Crystal, Space group, Case, Functional, Remark, Formation energy [eV/atom]
BiZn2, P63/mmc, -, PET-OMAD-S (machine-learned potential), -, 0.23
GaBiS3, -, free-standing 2D crystal, revPBE, -, -0.41
NaCl-type SnSb, -, -, PBE, -, 0.01
SnMgSe2, P4/nmm, -, r2SCAN, doubtful: it includes the strain energy of another functional's geometry, -0.69
NiFeP, Pm, -, PBE, -, -0.51
Ba3Zr2S7, I4/mmm, -, PBEsol, -, -1.92
Ni3CoB2, Fmm2, -, PBE, -, -0.26
InB7N8, Imm2, -, LDA, -, -0.74